Simulation summary

| compound | space group | case | functional | remark | result |
|---|---|---|---|---|---|
| Al4Sb3As | P-43m | Pt on Al's site, an ordered alloy | DD-RSH-CAM | - | luminescence band width at room temperature for capture of a hole by the defect with charge -1 0.22 eV |
| CuAu-I Ga0.5Al0.5As | - | Nb incorporated on the Al sublattice, atomically ordered alloy | DD-RSH-CAM | - | emission FWHM at room temperature for electron capture in charge state +1 0.20 eV |
| cubic ordered Mg0.75Cd0.25Te | P-43m | Re incorporated on the Mg sublattice, atomically ordered alloy | DD-RSH-CAM | - | emission FWHM at room temperature for electron capture in charge state +1 0.36 eV |
| tetragonal ordered Ga0.5Al0.5Sb | P-4m2 | vanadium incorporated on the Al sublattice, atomically ordered alloy | HSE06 | this method missed its lab check on levels | luminescence band width at room temperature for capture of a hole by the defect with charge -1 0.21 eV |